| Compound | Symmetry | System | Theory | Remark | Formation energy [eV per atom] | lab value |
|---|---|---|---|---|---|---|
| ZrTiVN3 | P-3m1 | ordered P-3m1 structure with 33% unlike-atom pairs | PET-OMAD-S (machine-learned potential) | - | -1.65 | - |
| SrMg2Tl | P4/mmm | - | DFT-PBEsol | - | -0.10 | - |
| Pb2HfTiO6 | Fm-3m | - | MACE-MPA-0 (machine-learned potential) | - | -2.57 | - |
| IrAl3 | C2/m | - | DFT-PBE | - | -0.46 | - |
| Mg2Zn4S5Se | P3m1 | - | MS2 | doubtful: it includes the strain energy of another functional's geometry | -0.98 | - |
| Pd6Ge2Si | P-6 | - | DFT-PBEsol | - | -0.64 | - |
| Bi2GaTlO6 | P-6m2 | - | DFT-PBE | doubtful: it includes the strain energy of another functional's geometry | -1.09 | - |
| Cs2Zn3N2Te | P6/mmm | - | DFT-PBEsol | doubtful: it includes the strain energy of another functional's geometry | -0.16 | - |
| Cd3ZnO4 | P-6m2 | - | DFT-PBE | - | -1.05 | - |
| NiCu | P-6m2 | - | DFT-r2SCAN | doubtful: it includes the strain energy of another functional's geometry | 0.05 | - |
| Li2Y2Mn3O10 | I4/mmm | - | PBE+U | - | -2.49 | - |
| TiGeO4 | Pmn2_1 | - | SevenNet-0+D3(BJ) (machine-learned potential) | - | -2.42 | - |
| InAlO3 | Pm-3m | - | DFT-PBE | - | -1.80 | - |
| NiCuSi2 | Pmn2_1 | - | DFT-PBEsol | - | -0.23 | - |
| TiPt2NiSi4 | Pm | - | DFT-PBE | - | -0.52 | - |
| SnZr2WSe8 | P3m1 | - | optB88-vdW | - | -0.81 | - |
| Ge3HfO8 | C2/m | - | DFT-r2SCAN | - | -2.31 | - |
| Fe5CdO8 | F-43m | - | DFT-PBE | - | -1.16 | - |
| ThPb3 | Pm-3m | - | DFT-r2SCAN | - | -0.33 | - |
| V4AlC3 MAX phase | - | - | TPSS | doubtful: it includes the strain energy of another functional's geometry | -0.61 | - |
| GeZr2TiO8 | I-4 | - | WC | - | -3.05 | - |
| GeInGaSe4 | I-4m2 | - | DFT-PBEsol | doubtful: it includes the strain energy of another functional's geometry | -0.29 | - |
| cubic lead titanate | - | - | DFT-PBEsol | - | -2.38 | PbTiO3 (distorted CaTiO3 type, P4mm): formation enthalpy -286.5 kcal/mol (298 K) |
| CsCNS | Pnma | - | PBE+D3(BJ) | doubtful: it includes the strain energy of another functional's geometry | -0.53 | formation enthalpy -50 kcal/mol, or -0.542 eV/atom (298 K, thiocyanate) |
| SrNb3C6 | R3m | - | DFT-r2SCAN | doubtful: it includes the strain energy of another functional's geometry | 0.01 | - |
| WMo3Se8 | P-6m2 | - | rev-vdW-DF2 | - | -0.65 | - |
| SnSi3C2Ge2 | Pmm2 | - | DFT (LDA) | doubtful: it includes the strain energy of another functional's geometry | 0.28 | - |
| Ba2BiTaO6 | P2_1/c | - | DFT-r2SCAN | - | -2.68 | - |
| AgHg2GaS4 | Pmn2_1 | - | DFT-r2SCAN | - | -0.41 | - |
| Ga6P5As | Cm | - | DFT-PBEsol | - | -0.39 | - |
| Re3FeSi4 | R3 | - | rSCAN | doubtful: it includes the strain energy of another functional's geometry | -0.25 | - |
| KGaGeO4 | P6_3 | - | MACE-MPA-0+D3(BJ) (machine-learned potential) | - | -2.04 | - |